Calculated properties

MgAuPd2 (P42/mmc), +1.5% strain applied along the [110] axis | r²SCAN | density of states within about 0.4 eV of the Fermi level: 0.278 states/eV per atom | energy relative to the unstrained cell: 1.365 meV/atom | uniaxial stress, positive in tension: 2.018 GPa
Sr2FeTaO6 (P4/mmm) | r²SCAN (remark: doubtful: the k-mesh, or the interpolation on it, may be too coarse) | largest spin moment on one atom: 3.995 μB
Rh3Pu (Pm-3m), (110) in-plane biaxial strain of +1% | MS-B86bl | density of states within about 0.2 eV of the Fermi level: 4.383 states/eV per atom | mean Fermi velocity: 1.001 10⁵ m/s | energy relative to the unstrained cell: 3.645 meV/atom | mean in-plane stress, positive in tension: 3.372 GPa
germanium carbide (P-6m2) | GAM | volume: 11.1 Å³ per atom
MgSrSi4 (P6/mmm) | PET-OMat-S (machine-learned potential) | bulk modulus: 49 GPa
ordered Ba2Ir2GaSi0.5Ge0.5 (I4mm) | r²SCAN | volume: 26.9 Å³ per atom
ordered MgS0.25Se0.75 (Pmm2) | GLLB-SC (remark: doubtful) | hole mass (harmonic mean over directions): 1.017 m_e
V2MoTe4 (C2/m) | GGA-PBEsol (remark: doubtful) | density: 7.466 g/cm³ | mean distance to the nearest neighbour: 2.690 Å | lattice constant a: 13.10 Å | lattice constant b: 4.090 Å | lattice constant c: 6.934 Å | β of the conventional cell: 122.0 °